Simulation summary

Si_C near the 4H-SiC(0001)/Al2O3 interface, C-terminated (000-1) 4H-SiC/Al2O3 interface 2, site 3.2 Å from it on the 4H-SiC side, bonded to 4 Si; HSE06 (remark: one site in one model; a metastable level; this method missed its lab check; includes rebonding); vertical transition level for charge -1 to -2 above the VBM of 4H-SiC 3.27 eV; ionic relaxation energy in charge state -2 after a vertical transition from charge state -1 1.42 eV; vertical transition level for charge -2 to -1 above the VBM of 4H-SiC 1.04 eV; ionic relaxation energy in charge state -1 after a vertical transition from charge state -2 0.81 eV; 1D configuration coordinate offset ΔQ, charge states -1/-2 7.2 amu^½ Å